bare Ge(100), with buckled dimers (p(2×2)), surface Ge atom (bonded to 3 Ge, and to Hf of the adsorbate; 0.5 Å below the adsorbate-free surface's top heavy atom) beside intact adsorbed HfI4, coverage 0.78 per nm² by HSE06 ΔSCF on r²SCAN+rVV10 geometries (remark: its lab check passed, but had no case like this; a 3p hole stands in for the 3d one) => Ge 3d5/2 core ionization energy (relative to the vacuum level of the surface with no adsorbate, calibrated using one experimental peak) 33.62 eV, germanium 3d5/2 core-electron binding energy shift (ΔCEBE) from the same level in the substrate -0.20 eV
clean, dimerized Si$_{0.5}$Ge$_{0.5}$(100) with p(2x2) dimer buckling, surface Ge atom (bonded to 2 Ge, and to O of the adsorbate; 0.1 Å above the adsorbate-free surface's top heavy atom) beside reacted H2O2 (split into OH (on Ge and Si) and OH (on Si)), areal coverage of 0.82 per square nanometer by PBEsol ΔSCF on r²SCAN+rVV10 geometries (remark: one random arrangement of the alloy; a 3p hole stands in for the 3d one; other products may be lower) => Ge 3d5/2 core ionization energy (relative to the vacuum level of the surface with no adsorbate, calibrated using one experimental peak) 34.53 eV, germanium 3d5/2 core-electron binding energy shift (ΔCEBE) from the same level in the substrate 0.60 eV